First-principles data

formula, case, functional, remark, result
N dopant on the O site at the 180° (110) domain wall in orthorhombic Pca2_1 HfO₂, "with the tetragonal pattern reversed and the polar layers in register, charge -1, defect at (0.25, 0.75, 0.25) of the non-polar parent's cell, 3-fold O site, one defect per 73 Å² of wall", r2SCAN+rVV10, "not checked against measurements; uncorrected for its images' field, which can attract the wall", "trapping energy of the defect at the domain wall, positive if attractive -0.002 eV; defect energy offset between the two domains, magnitude 0.001 eV"
clean Si(001)-2×1 with a single Ga atom immediately beneath the site, "reaction AsH3(g) → AsH2* + H* (dissociative adsorption) at the two atoms of one dimer (bare Si and bare Si), periodic surface cell, 2.36 nm²", r2SCAN+rVV10, the adsorbed state is at another site, zero-point energy correction to the activation energy from the adsorbed state -0.08 eV; zero-point vibrational energy (ZPVE) correction to the adsorption energy of the reactant before it reacts 0.07 eV
V_Si near the interface of 4H-SiC with SiO₂ on both polar c-plane faces, "0.7 Å into the 4H-SiC from interface 1, the Si face, (0001), of 4H-SiC against SiO2, at a site bonded to 3 C + 1 O", HSE, one site in one model; a metastable level; includes a wider rearrangement of the stack; its rebonding leaves an atom further out short of a bond; not converged with the cell's size; a broken-symmetry spin state; this method missed its lab check; includes rebonding, vertical (-2 → -1) level relative to the valence band maximum of 4H-SiC 1.46 eV; reorganisation energy released in charge state -1 after vertical charge transition from -2 0.60 eV; ΔQ (-1/-2) 15.7 amu^½ Å
Ge(110) surface covered with adsorbed hydrogen, "reaction SiHCl3(g) + H* → SiHCl2* + HCl(g) (exchange with a surface group; the two bonds swap partners) at a surface Ge atom, periodic surface cell, 1.36 nm²", ωB97M-V//r2SCAN+rVV10, not checked against measurements, "adsorption energy before reaction (negative if bound) -0.32 eV; reaction energy after desorption of the gaseous product, relative to the separated reactants 0.62 eV; energy change from separated reactants to products still adsorbed on the surface 0.39 eV; product desorption energy 0.23 eV"